According to HSE, Zn₅HgS₆ (No. 1) has a calculated energy gap of 2.11 eV.